Simulation summary

At the PBEsol+DMFT level, the (100) surface of BaMnCoP2 (I-4m2) (5.7 Å film) shows a largest long-lived d-shell local moment in the paramagnetic state of 3.258 μ_B and a largest instantaneous d-shell moment m_inst of 3.456 μ_B.
At the PBEsol+DMFT level, the (101̄0) surface plane of hexagonal Hf₂Mn₃Ge (hafnium manganese germanide) (P6₃/mmc) (4.3 Å thick film) shows a largest long-lived d-shell local moment in the paramagnetic state of 3.244 μ_B and a largest instantaneous d-shell moment m_inst of 3.441 μ_B.
According to PBEsol+DMFT, a neutral Ni vacancy (4-fold site) in Zr2CoNi3Si4 (P-4m2) (40-atom cell) has a largest long-lived d-shell local moment in the paramagnetic state of 0.236 μ_B and a largest instantaneous d-shell moment m_inst of 1.375 μ_B.
At the PBEsol+DMFT level, the (010) surface plane of orthorhombic Fe1 Ge1 O1 S1 (P2₁2₁2₁) (3.6 Å thick film) shows a largest long-lived d-shell local moment in the paramagnetic state of 0.707 μ_B and a largest instantaneous d-shell moment m_inst of 1.924 μ_B.
According to PBEsol+DMFT, monoclinic NbB₃ (niobium boride) (C2/c) has a largest long-lived d-shell local moment in the paramagnetic state of 0.000 μ_B and a largest instantaneous d-shell moment m_inst of 1.675 μ_B.
At the PBEsol+DMFT level, the (110) surface of Co4Pt4Ni (I4/mmm) (11.2 Å film) shows a largest long-lived d-shell local moment in the paramagnetic state of 1.738 μ_B and a largest instantaneous d-shell moment m_inst of 1.946 μ_B.
At the PBEsol+DMFT level, CsH4MnO2F4 (C2/c) shows a largest long-lived d-shell local moment in the paramagnetic state of 3.902 μ_B and a largest instantaneous d-shell moment m_inst of 3.952 μ_B.
According to PBEsol+DMFT, trigonal Ru₃IrCo₃ intermetallic (P3m1) has a largest long-lived d-shell local moment in the paramagnetic state of 0.956 μ_B and a largest instantaneous d-shell moment m_inst of 1.690 μ_B.